## hydroxylated α-Al$_{2}$O$_{3}$(0001) surface (15.3 bridging OH nm⁻²), reaction O-H* + MoOCl4 → O-MoOCl3* + HCl (first ligand exchange), cell cross-section 1.37 nm² parallel to the surface
HSE06-D3(BJ)//r2SCAN+rVV10 results
remark: r2SCAN+rVV10 missed its lab check on barriers; a lower path may exist; the path ends above the lowest product, and the step's own rise may be far lower
energetic span δE, max(E$_{j}$ − E$_{i}$) with state j after state i, desorption included: 0.85 eV

## N out-diffusion at the Cu(100) surface, weakest-bound of 3 N adatoms per supercell (5.1 atoms/nm²), from its preferred site 2.15 to 4.3 Å below the surface to its preferred subsurface site in the top 2.15 Å, others still adsorbed
r2SCAN+rVV10 on rescaled rev-vdW-DF2 geometries results
remark: not checked against measurements
overall ΔE‡ (no ZPE correction): 1.06 eV

## inward diffusion of B at the Si/Ti-terminated C54-TiSi$_{2}$(131) surface, axes a < b < c, 1.4 B atoms/nm², from its most stable site up to 2.15 Å deep to that 2.15 to 4.3 Å deep
rev-vdW-DF2 results
remark: not checked against measurements; the saddle leads to a state with a displaced host atom
overall ΔE‡ (no ZPE correction): 1.20 eV
ΔZPE‡: -0.02 eV
attempt frequency at 300 °C: 7.2e+12 s⁻¹

## upward diffusion of subsurface fluorine at the Ni/Si-terminated (111) facet of NiSi, axes b < a < c, outward move of the weakest-bound F from an adlayer of 5.2 atoms/nm² (4 per cell), from its most stable site no more than 2.15 Å below the surface to the most stable surface site, other F atoms left on the surface
rev-vdW-DF2 results
remark: not checked against measurements; metastable, as a structure with another adatom moved lies lower; a whole plane shifted sideways, so it may depend on the slab's size; the saddle leads to a state with another adatom moved
overall ΔE‡ (no ZPE correction): 0.20 eV
ΔZPE‡: -0.01 eV

## outward diffusion of oxygen at the ferromagnetic Co(0001) surface, weakest-bound of 2 O adatoms per supercell (4.2 atoms/nm²), from its preferred site 2.15 to 4.3 Å below the surface to its preferred subsurface site in the top 2.15 Å, others still adsorbed
rev-vdW-DF2 results
remark: not checked against measurements; a lower route may have been missed
overall ΔE‡ (no ZPE correction): 1.40 eV
ΔZPE‡: -0.01 eV
attempt frequency at 300 °C: 6.3e+12 s⁻¹

## low-cristobalite SiO$_{2}$(101) carrying 4.9 single (Q³) SiOH groups per 100 Å², reaction O-H* + Mg(EtCp)2 → O-Mg(EtCp)* + EtCpH (first ligand exchange), calculated in a cell of 1.63 square nanometers
r2SCAN+rVV10 results
remark: this method missed its lab check on barriers; the path ends above the lowest product, and the step's own rise may be far lower
overall barrier height including desorption, max(E$_{j}$ − E$_{i}$) over all states i and later states j: 1.19 eV

## near-surface O diffusion into the Si-terminated TaSi$_{2}$(10-12) slab, O overlayer of areal density 9.8 nm⁻² (10 atoms per cell), most weakly held atom penetrating from its optimal site no more than 2.15 Å beneath the surface to its optimal site 2.15 to 4.3 Å beneath it, remainder left adsorbed
RPBE on rescaled rev-vdW-DF2 geometries results
remark: not checked against measurements; the saddle leads to a state with a displaced host atom
overall ΔE‡ (no ZPE correction): 3.76 eV

## inward migration of atomic hydrogen at the (10-11) surface of ruthenium, adsorbed hydrogen at 15.1 atoms per nm² (10 per cell), only the most loosely bound atom leaving the adlayer, from its most favorable surface site to its most favorable site at most 2.15 Å below the surface
BEEF-vdW on rescaled rev-vdW-DF2 geometries results
remark: not checked against measurements; the saddle leads to a state with another adatom moved
overall ΔE‡ (no ZPE correction): 1.21 eV

## inward migration of atomic hydrogen at the (0001) surface of titanium, 1.9 H nm⁻², initial state: lowest-energy site ≤ 2.15 Å deep, final state: lowest-energy site 2.15–4.3 Å deep
rev-vdW-DF2 results
remark: this method missed its lab check; magnetic, but relaxed without spin
overall ΔE‡ (no ZPE correction): 0.44 eV
ΔZPE‡: -0.01 eV
attempt frequency at 300 °C: 9.9e+12 s⁻¹

## fluorinated ZnO(10-10) in the wurtzite structure, 11.9×10¹⁴ F/cm², ligand transfer F* + Ga(NMe2)3 → NMe2* + GaF(NMe2)2, which hands NMe2 to a top Zn atom (originally bonded to 4 F and 1 O), simulation cell with a 1.34 nm² cross-section parallel to the surface
r2SCAN+rVV10 results
remark: this method missed its lab check on barriers; a higher saddle may lie on the way; a more strongly bound state lies off this path; the path was followed in a higher electronic state; the surface is metastable, as it has a lower form
highest overall barrier between any state and a later state, with the desorption step counted: 1.77 eV

## RuAl(110) with 4.0 Cl per nm² on its terrace, etch step *RuCl + *Cl → RuCl2(g) (the Ru is an adatom, and takes Cl from the terrace), 1.00 nm² cell
rev-vdW-DF2//r2SCAN+rVV10 results
remark: not checked against measurements; its electronic state is in doubt; r2SCAN+rVV10's magnetism here may be an artefact; the open-shell product is less sure
highest overall barrier between any state and a later state, with the desorption step counted: 5.09 eV

## inward diffusion of H at the ferromagnetic Ni(100) surface, 1.8 H atoms/nm², from its most stable site up to 2.15 Å deep to that 2.15 to 4.3 Å deep
rev-vdW-DF2 results
remark: this method missed its lab check
overall ΔE‡ (no ZPE correction): 0.34 eV
ΔZPE‡: 0.05 eV
attempt frequency at 300 °C: 7.9e+12 s⁻¹

## LiF(100), ligand transfer F* + Si(CH3)4 → CH3* + SiF(CH3)3, which hands CH3 to a top Li atom (originally bonded to 5 F), simulation cell with a 1.18 nm² cross-section parallel to the surface
HSE06-D3(BJ)//r2SCAN+rVV10 results
remark: r2SCAN+rVV10 missed its lab check on barriers; a lower path may exist; includes a rearrangement after desorption
highest overall barrier between any state and a later state, with the desorption step counted: 2.94 eV

## fluorinated monoclinic HfO2(-111), with 18.3 F per nm², ligand transfer F* + B(OCH3)3 → OCH3* + BF(OCH3)2, which hands OCH3 to a top Hf atom (originally bonded to 5 F and 3 O), 1.31 nm² cell
rev-vdW-DF2//r2SCAN+rVV10 results
remark: r2SCAN+rVV10 missed its lab check on barriers; a higher saddle may lie on the way; other bonds change too; the barrier may be largely the molecule's release from another site; the product has a lower form; the starting site has a lower form; the surface is metastable, as it has a lower form
highest overall barrier between any state and a later state, with the desorption step counted: 0.84 eV

## ZrF$_{4}$(100) in the β phase, ligand transfer F* + AlCl(CH3)2 → CH3* + AlFCl(CH3), which hands CH3 to a top Zr atom (originally bonded to 6 F; already with 1 CH3 in place of as many F), simulation cell with a 1.54 nm² cross-section parallel to the surface
RPBE//r2SCAN+rVV10 results
remark: r2SCAN+rVV10 missed its lab check on barriers; a barrierless path may exist; a higher saddle may lie on the way; a lower path may exist; the barrier may be largely the molecule's release from another site; the product has a lower form
highest overall barrier between any state and a later state, with the desorption step counted: 1.53 eV

## fluorinated β-Ga2O3(010), with 11.6 F per nm², ligand transfer F* + SiHCl(CH3)2 → H* + SiFCl(CH3)2, which hands H to a top Ga atom (originally bonded to 3 F and 2 O), 1.37 nm² cell
rev-vdW-DF2//r2SCAN+rVV10 results
remark: r2SCAN+rVV10 missed its lab check on barriers; a more strongly bound state lies off this path; the surface is metastable, as it has a lower form
highest overall barrier between any state and a later state, with the desorption step counted: 0.74 eV